First-principles data

DFT-PBEsol run on HfCo2Si2(1 0 0) slab in I4/mmm, no. 139, 3.7 Å film finished: surface energy γ = 2.61 J/m2
PET-OMAD-S+D3(BJ) (machine-learned potential) run on WSeTe in P-6m2, no. 187, I substituting for Se, 1 in 8 finished: substitution energy E_sub = 1.17 eV
PBE0 run on Mo2S3Te in P3m1, Sb substituting for Te, 1 in 4 finished: calculated max. energy gap near E_F = 0.474 eV, calculated HOMO-LUMO gap = 0.000 eV
DFT-PBE run on Al3GaIn2P6 in P31m, no. 157 finished: hole eff. mass (directional harmonic avg.) = 0.300 m0